First-principles data

According to ωB97M-V/SMD//B3LYP-D4, the aqueous Si(OSiH₃)₃-OH + F⁻ reaction (Si–O cleavage, SiO₂ cluster model) (3 further explicit waters, etchant at 1 mol/L, associative path) (remark: this method missed its lab check; the change with temperature is unreliable) has a Gibbs energy of activation at 80 °C taken as the largest increase from the reactants or any preceding minimum of 102.3 kJ/mol and a base-10 logarithm of the per-bond Eyring rate in s⁻¹ at 80 °C and an etchant concentration of 1 mol L⁻¹ of -2.3.
At the ωB97M-V/SMD//B3LYP-D4 level, the aqueous SiH₂(GeH₃)-GeH₃ + F⁻ reaction (Si–Ge cleavage, SiGe cluster model) (3 further explicit waters, etchant at 1 mol/L, associative path) (remark: this method missed its lab check; the change with temperature is unreliable; ωB97M-V's barriers for Ge and SiGe are far above those from measured etch rates) shows a Gibbs energy of activation at 80 °C taken as the largest increase from the reactants or any preceding minimum of 87.8 kJ/mol and a base-10 logarithm of the per-bond Eyring rate in s⁻¹ at 80 °C and an etchant concentration of 1 mol L⁻¹ of -0.1.
According to ωB97M-V/SMD//B3LYP-D4, the aqueous reaction Zr(OH)₃-NHZr(OH)₃ + F⁻ (Zr–N cleavage, cluster model of an oxidized Zr nitride surface) (3 further explicit waters, etchant at 1 mol/L, a path on which the metal first binds the new group) (remark: this method missed its lab check; the change with temperature is unreliable; the metal has fewer neighbors than in many solids, so may react far more easily than its film; the metal may hold too few waters; ωB97M-V's barriers on metals are below measured ones; forms with a further bridge, which can be much lower, were left out) has a Gibbs energy of activation at 80 °C taken as the largest increase from the reactants or any preceding minimum of 59.4 kJ/mol and a base-10 logarithm of the per-bond Eyring rate in s⁻¹ at 80 °C and an etchant concentration of 1 mol L⁻¹ of 4.1.
At the ωB97M-V/SMD//B3LYP-D4 level, aqueous Nb-O scission with the HF/H₃O⁺ pair as the etchant (NbO(OH)₂-ONbO(OH)₂ cluster for Nb₂O₅) (3 further explicit waters, etchant at 1 mol/L, its parts already together, a path on which the metal first binds the new group) (remark: this method missed its lab check; the change with temperature is unreliable; the metal has fewer neighbors than in many solids, so may react far more easily than its film; the metal may hold too few waters; ωB97M-V's barriers on metals are below measured ones; forms with a further bridge, which can be much lower, were left out) shows a Gibbs energy of activation at 80 °C taken as the largest increase from the reactants or any preceding minimum of 32.6 kJ/mol and a decadic logarithm of the Eyring–Polanyi rate per bond in s⁻¹ at 80 °C with the pre-formed etchant complex at 1 mol dm⁻³ of 8.0.
According to ωB97M-V/SMD//B3LYP-D4, aqueous Si-O scission with the HF/H₃O⁺ pair as the etchant (Si(OH)₃-OSi(OH)F₂ cluster for SiO₂) (3 further explicit waters, etchant at 1 mol/L, its parts already together, associative path) (remark: this method missed its lab check; the change with temperature is unreliable) has a Gibbs energy of activation at 80 °C taken as the largest increase from the reactants or any preceding minimum of 71.4 kJ/mol and a decadic logarithm of the Eyring–Polanyi rate per bond in s⁻¹ at 80 °C with the pre-formed etchant complex at 1 mol dm⁻³ of 2.3.
According to ωB97M-V/SMD//B3LYP-D4, the GeH(SiH₃)F-SiH₃ + CH3C(O)OOH reaction in water (Ge-Si bond oxidation, cluster model of SiGe) (3 further explicit waters, etchant at 1 mol/L, multistep oxidation) (remark: this method missed its lab check; the change with temperature is unreliable; ωB97M-V's barriers for Ge and SiGe are far above those from measured etch rates) has a Gibbs energy of activation at 80 °C taken as the largest increase from the reactants or any preceding minimum of 99.6 kJ/mol and a base-10 logarithm of the per-bond Eyring rate in s⁻¹ at 80 °C and an etchant concentration of 1 mol L⁻¹ of -1.9.
At the ωB97M-V/SMD//B3LYP-D4 level, the reaction of SiH₂(NH₂)-NHSiH₃ (H-rich nitride or polysilazane model cluster) with OH⁻ in water to break the Si–N bond (3 further explicit waters, etchant at 1 mol/L, associative path) (remark: this method missed its lab check; the change with temperature is unreliable; ωB97M-V's Si-N barriers are far below those from measured etch rates) shows a Gibbs energy of activation at 80 °C taken as the largest increase from the reactants or any preceding minimum of 61.2 kJ/mol and a base-10 logarithm of the per-bond Eyring rate in s⁻¹ at 80 °C and an etchant concentration of 1 mol L⁻¹ of 3.8.
At the ωB97M-V/SMD//B3LYP-D4 level, the hydrolysis of the Si–C bond of SiF₃-CH₃ (a low-k organosilicate cluster model) in aqueous solution (no further explicit waters, etchant at 1 mol/L, direct path with no adduct) (remark: this method missed its lab check; the change with temperature is unreliable) shows a Gibbs energy of activation at 80 °C taken as the largest increase from the reactants or any preceding minimum of 199.7 kJ/mol, a log10 k (Eyring, per bond, k in s⁻¹, 80 °C, pure water) of -16.7, a Gibbs energy of activation at 160 °C taken as the largest increase from the reactants or any preceding minimum of 207.6 kJ/mol and a log10 k (Eyring, per bond, k in s⁻¹, 160 °C, pure water) of -12.1.
At the ωB97M-V/SMD//B3LYP-D4 level, the aqueous cleavage of the Si-O bond of Si(OH)2-O in the ring Si(OH)2O(Si(OH)2O)3 (a cluster model of SiO2) by F⁻ (3 further explicit waters, etchant at 1 mol/L, associative path) (remark: this method missed its lab check; the change with temperature is unreliable) shows a Gibbs energy of activation at 80 °C taken as the largest increase from the reactants or any preceding minimum of 48.1 kJ/mol and a base-10 logarithm of the per-bond Eyring rate in s⁻¹ at 80 °C and an etchant concentration of 1 mol L⁻¹ of 5.7.
According to ωB97M-V/SMD//B3LYP-D4, the aqueous cleavage of the Si-O bond of Si(OSiH3)2(NH2)-OSiH3 (a cluster model of silicon oxynitride) by F⁻ (3 further explicit waters, etchant at 1 mol/L, associative path) (remark: this method missed its lab check; the change with temperature is unreliable) has a Gibbs energy of activation at 80 °C taken as the largest increase from the reactants or any preceding minimum of 84.0 kJ/mol and a base-10 logarithm of the per-bond Eyring rate in s⁻¹ at 80 °C and an etchant concentration of 1 mol L⁻¹ of 0.4.
According to ωB97M-V/SMD//B3LYP-D4, germanium–hydrogen bond cleavage by HF in aqueous media for germanium modeled as a GeH₂(GeH₃)–H cluster (3 further explicit waters, etchant at 1 mol/L, direct path with no adduct) (remark: this method missed its lab check; the change with temperature is unreliable; ωB97M-V's barriers for Ge and SiGe are far above those from measured etch rates) has a Gibbs energy of activation at 80 °C taken as the largest increase from the reactants or any preceding minimum of 154.5 kJ/mol and a base-10 logarithm of the per-bond Eyring rate in s⁻¹ at 80 °C and an etchant concentration of 1 mol L⁻¹ of -10.0.
According to ωB97M-V/SMD//B3LYP-D4, the aqueous cleavage of the Si-H bond of Si(SiH3)(SnH3)(OH)-H (a cluster model of SiGeSn) by OH⁻ (3 further explicit waters, etchant at 1 mol/L, associative path) (remark: this method missed its lab check; the change with temperature is unreliable) has a Gibbs energy of activation at 80 °C taken as the largest increase from the reactants or any preceding minimum of 57.0 kJ/mol and a base-10 logarithm of the per-bond Eyring rate in s⁻¹ at 80 °C and an etchant concentration of 1 mol L⁻¹ of 4.4.